{"formula": "CCCHCCHCC(ads) → CCHCCHCC(ads) + C(ads) on Ru(10-15)", "xc": "r2SCAN+rVV10//rev-vdW-DF2", "remark": "the same calculation in rev-vdW-DF2 missed its lab check; the barrier may be too low, as DFT didn't follow the whole path", "activation barrier from the adsorbed reactant [eV]": 1.20}
{"formula": "MoO(OH)Cl2* → MoOCl2* + OH* on Mo(111)", "xc": "r2SCAN+rVV10//rev-vdW-DF2", "remark": "the same calculation in rev-vdW-DF2 missed its lab check", "activation barrier from the adsorbed reactant [eV]": 0.52}